DFT results

1. K3In2GaO6 in C2/m: r²SCAN density 5.190 g/cm³, mean distance to the nearest neighbour 2.237 Å, lattice constant a 5.584 Å, lattice constant b 9.669 Å, lattice constant c 6.356 Å, β of the conventional cell 107.0 °
2. Ag5In in P4/mmm: r²SCAN density 9.923 g/cm³, mean distance to the nearest neighbour 2.867 Å, lattice constant a 3.438 Å, lattice constant c 9.264 Å, mean distance from the Ag site to its 10 nearest neighbours 2.911 Å
3. Li2Se in Fdd2: r²SCAN density 2.931 g/cm³, mean distance to the nearest neighbour 2.503 Å, lattice constant a 7.520 Å, lattice constant b 13.82 Å, lattice constant c 4.049 Å, mean distance from the Li site to its 8 nearest neighbours 2.721 Å; vs measured: Li2Se (Fm-3m): density = 2.91 g/cm³
4. Na2Pt3Se4 in Fmmm: HSE density 7.359 g/cm³, mean distance to the nearest neighbour 2.628 Å, lattice constant a 6.090 Å, lattice constant b 11.87 Å, lattice constant c 11.83 Å, mean distance from the Na site to its 15 nearest neighbours 3.596 Å
5. NdNi4Ag in F-43m: GGA-PBEsol (remark: doubtful) density 9.776 g/cm³, mean distance to the nearest neighbour 2.576 Å, lattice constant a 6.916 Å, mean distance from the Ag site to its 16 nearest neighbours 2.898 Å
6. ZrCuNi3Ga in R3m: r²SCAN density 8.556 g/cm³, mean distance to the nearest neighbour 2.498 Å, lattice constant a 4.829 Å, lattice constant c 11.55 Å, mean distance from Ni to its 6 nearest neighbours 2.402 Å, mean distance from Cu to its 6 nearest neighbours 2.376 Å
7. NbTiC in P4/nmm: r²SCAN density 6.225 g/cm³, mean distance to the nearest neighbour 2.137 Å, lattice constant a 3.155 Å, lattice constant c 8.191 Å, mean distance from the Ti site to its first shell of neighbours 2.115 Å
8. Ru2Pt3Ag in P4/mmm: r²SCAN density 16.55 g/cm³, mean distance to the nearest neighbour 2.696 Å, lattice constant a 2.734 Å, lattice constant c 12.02 Å, mean distance from the Pt site to its 12 nearest neighbours 2.768 Å
9. rock-salt CaTe, under biaxial strain of -1.2% in the (001) plane: GGA-PBEsol density 4.548 g/cm³, mean distance to the nearest neighbour 3.112 Å, shortest distance from Te to its first shell of neighbours 3.112 Å, longest distance from Te to its first shell of neighbours 3.161 Å, strain normal to the (001) plane 0.356 %; vs measured: unstrained CaTe (B1, Fm-3m): density = 4.33 g/cm³
10. CuCd2AlS4 in I-4: HSE density 4.222 g/cm³, mean distance to the nearest neighbour 2.346 Å, lattice constant a 5.616 Å, lattice constant c 11.06 Å, mean distance from the Cd site to its 4 nearest neighbours 2.544 Å
11. BaPdLiGa in R3m: r²SCAN density 5.422 g/cm³, mean distance to the nearest neighbour 2.731 Å, lattice constant a 4.484 Å, lattice constant c 16.91 Å, mean distance from the Li site to its 6 nearest neighbours 2.671 Å
12. Sr2CaSbBrCl2 in P4/mmm: r²SCAN density 3.330 g/cm³, mean distance to the nearest neighbour 3.031 Å, lattice constant a 6.362 Å, lattice constant c 6.012 Å, mean distance from Br to its 4 nearest neighbours 3.181 Å, mean distance from Cl to its 4 nearest neighbours 3.093 Å